wurtzite LiBr
functional: DFT-r2SCAN
zz component of the Li electric-field-gradient tensor in its principal axis system: 0.00 ×10²¹ V/m²
zz component of the Br electric-field-gradient tensor in its principal axis system: -0.162 ×10²¹ V/m²
EFG asymmetry (Br): 0.00
Br NQCC (absolute value): 1.21 MHz
highest-frequency Br NQR line: 0.604 MHz

Pd4Sr3Ba3 in Amm2, orthorhombic
functional: DFT-r2SCAN
solar-weighted absorptance of an optically thick sample: 50 %
T_lum (film thickness 10 nm): 32 %
width of the energy range where the principal components of Re ε differ in sign: 0.00 eV
mean ε2 over 800–2500 nm (interband only, no Drude term): 26